{"formula": "Pb3Sn2Se2Te3", "sg": "R3m, No. 160", "case": "(11-20) surface plane, 6.6 Å film", "xc": "DFT (PBEsol)", "surface energy [J/m²]": 0.46}
{"formula": "Mg2CdZnTe4", "sg": "R3m, No. 160", "case": "neutral tellurium-on-cadmium antisite, 32-atom cell, from the pure elements", "xc": "MACE-MPA-0 (machine-learned potential)", "formation energy [eV]": 2.10}
{"formula": "La2TiIr3Si4", "sg": "P-4m2, No. 115", "case": "neutral missing silicon atom (site 3 of 3), 30-atom cell, from the pure elements", "xc": "HSE06 hybrid DFT", "remark": "doubtful: it includes the strain energy of another functional's geometry", "formation energy [eV]": 2.84}
{"formula": "Ti2Ir3Pt3", "sg": "Pmmm, No. 47", "case": "neutral missing titanium atom, 32-atom cell", "xc": "HSE06 hybrid DFT", "density of states within about 0.4 eV of the Fermi level [states/eV per atom]": 0.366}
{"formula": "Al2S2Se", "sg": "C2/m", "case": "sheet, 4 layers", "xc": "HISS", "mean electron effective mass [electron masses]": 0.65}
{"formula": "Hf4Rh3Zn", "sg": "I4/mmm", "xc": "vdW-DF3-opt2", "remark": "doubtful: it includes the strain energy of another functional's geometry", "formation energy [eV per atom]": -0.68}
{"formula": "scheelite CaWO4", "lab value": "a = 5.24, c = 11.38 Å (scheelite)", "xc": "r2SCAN meta-GGA", "lattice constant a [Å]": 5.259, "lattice constant c [Å]": 11.36}
{"formula": "TaVMn2Ir2Al2", "sg": "P-4m2, No. 115", "case": "neutral manganese-on-vanadium antisite, 32-atom cell, from the pure elements", "xc": "PET-OMat-S (machine-learned potential)", "formation energy [eV]": 0.60}